DFT results

YFBr₂ (Immm), nanosheet, 2 layers
functional: DFT-r2SCAN
calculated bandgap energy: 4.21 eV